First-principles data

Si on Zr's site in monoclinic ZrO2 [P21/c] (charge +1, spin 1/2, about C1 symmetry, nucleus: Zr with 7 O at 2.03 to 2.29 Å, 2.12 Å from the atom with the most spin) was studied in DD-PBE0 on HSE06 geometries (remark: the isotropic part is numerically unsure by about 3 MHz; the isotropic part lacks core polarization), where its isotropic component of the ⁹¹Zr hyperfine tensor equals 9.97 MHz.
The Cu_Hf defect in ordered Hf0.5Zr0.5O2 [Pc, #7] (polar orthorhombic phase, Hf and Zr in alternate (001) planes, charge -1, spin 1, about C1 symmetry, nucleus: Zr with 7 O at 2.04 to 2.28 Å, 3.5 Å from the atom with the most spin) was studied in PBEsol on HSE06 geometries (remark: hardly checked against measurements for such a metal; the isotropic part is numerically unsure by about 3 MHz; the isotropic part lacks core polarization), where its isotropic component of the ⁹¹Zr hyperfine tensor equals -4.21 MHz.